Simulation summary

compound	space group	case	theory	remark	Co–B distance to the 4 nearest B neighbors [Å]	stretching force constant between cobalt and each of its 4 nearest boron atoms [eV/Å²]	Co–As distance to the 6 nearest As neighbors [Å]	stretching force constant between cobalt and each of its 6 nearest arsenic atoms [eV/Å²]
cubic boron arsenide	F-43m	interstitial Co, charge +1, 2 unpaired electrons	DFT-PBEsol	from a small supercell, whose images affect the defect strongly	2.12	3.4	2.46	3.9